formula & symmetry & system & functional & remark & workfunction [eV] \\
\hline
NpSb & Fm-3m & (001) surface, 15.3 Å film & PBEsol+D3(BJ)-ATM & - & 4.03 \\
tetragonal Cu$_2$PdSc$_2$ & P4/mbm & (100) slab, 13.7 Å film & BEEF-vdW & - & 3.30 \\
triclinic Au$_3$Ge$_2$ & P-1 & (100) slab, 19.5 Å film & BEEF-vdW & - & 4.79 \\
Mg2ScPd2 & P-3m1 & (0001) surface, 11.0 Å film & HSE & doubtful & 3.40 \\